Calculated properties

VHfSr₃O₇ (I4mm); DFT-PBE; net spin moment: 0.1 μB/atom
CuCo (P6₃/mmc); WC; net spin moment: 0.8 μB/atom
GaV₈LiO₁₆ (P-1); DFT-r2SCAN; net spin moment: 0.0 μB/atom
antiperovskite ZnFe₃C; PBE+D2; net spin moment: 0.8 μB/atom
ZnFeAsCl (Cm), biaxial ε∥ = +1.2%, (001) plane; PBE+D3(BJ); net spin moment: 0.0 μB/atom
MgCoO2 (R-3m); LAK; net spin moment: 0.8 μB/atom
NiAs-type manganese selenide, biaxial ε∥ = +3%, (0001) plane; DFT-r2SCAN; net spin moment: 0.0 μB/atom
Mn₃CrCu₄O₈ (R-3m); DFT-r2SCAN; net spin moment: 0.9 μB/atom
FeRuBi₂O₆ (R3), -3% axial strain in the [0001] direction; DFT (LDA); net spin moment: 0.4 μB/atom
cobalt(II) chloride (C2/m); rev-vdW-DF2 (remark: not the ground state); net spin moment: 0.0 μB/atom
TiPbLiH₆ (I-4m2); AM05; net spin moment: 0.0 μB/atom
InFe3O6 (R3); DFT-PBEsol; net spin moment: 0.5 μB/atom